{"compound": "TaPd2Al", "space_group": "P4/mmm", "system": "+1% biaxial strain in the (001) plane", "method": "DFT-HSE06", "remark": "without LO-TO splitting", "highest zone-center phonon [cm-1]": 284}
{"compound": "MgHfPd2", "space_group": "Fm-3m", "method": "DFT-r2SCAN", "bulk modulus [GPa]": 142}
{"compound": "SrMn2Sb2", "space_group": "P-3m1", "method": "DFT-r2SCAN", "remark": "not the ground state; doubtful: it relaxed to a cell whose proportions differ from the given one's by over 8%", "volume [Å³/atom]": 29.2}
{"compound": "BaPdBiO6", "space_group": "P312", "method": "SevenNet-0 (machine-learned potential)", "volume [Å³/atom]": 17.0}